First-principles data

According to r2SCAN+rVV10, monoclinic PtRhSe₄ in P2/m has a Rh–Se nearest-neighbor distance of 2.47 angstrom and a Pt–Se nearest-neighbor distance of 2.51 angstrom.